DFT results

With DFT-PBEsol, we obtain for Hf2 O8 Ti1 V1 (C222) (remark: doubtful: the cell and its end members may not have kept one structure) an energy of mixing from Ti3VO8 and Hf3VO8 in the C222 structure of 11.04 meV/atom.